Within PBE0-D3(BJ)//ωB97X-D3(BJ), H atom elimination from AsH2(OH) upon gas-phase electron capture to leave the AsH(OH)⁻ anion (remark: not checked against measurements) is found to have a minimum energy thermochemically required for the reaction at 0 K of 1.95 eV.
the gas-phase dissociative electron attachment e⁻ + ZrCl(OMe)3 → ZrCl(OMe)2 + OCH3⁻ was studied in PBE0-D3(BJ)//ωB97X-D3(BJ) (remark: not checked against measurements), where its minimum energy thermochemically required for the reaction at 0 K equals 3.32 eV.